Simulation summary

| crystal | case | functional | remark | log D (base 10, D in cm²/s) for the +1 charge state at 100 °C | log D (base 10, D in cm²/s) for the +1 charge state at 200 °C | log D (base 10, D in cm²/s) for the +1 charge state at 300 °C | log D (base 10, D in cm²/s) for the +1 charge state at 400 °C |
|---|---|---|---|---|---|---|---|
| low-density amorphous InGaZnO₄ (mass density 5.53 g/cm³) containing an H_i defect | simulation cell of 168 atoms, sample ID 6 | DD-PBE0 + transition-state theory with r2SCAN prefactors | a learned potential made the glass; the activation energy is too high, to judge by measurements | -19.9 | -16.4 | -14.0 | -12.4 |